DFT results

short-circuited Mo(110)/Hf0.5Zr0.5O2(001)/Mo(110) capacitor with a polar Pca2_1 film, 8 cation planes thick, ordered alloy, bcc Mo strained to fit the film, abrupt single-domain model, polarization counted from cubic fluorite, with Al in place of all the outermost cations and 1/2 O removed for each outermost cation at its top interface, polarized toward the top interface, at the interface that the polarization points away from by r2SCAN+rVV10 (remark: not checked against measurements) => Hf(film)–Mo(electrode) contacts per unit interface area 12.6 per nm², closest Hf(film)···Mo(electrode) contact 2.94 angstrom, avg. contact length, film Hf to electrode Mo 3.40 angstrom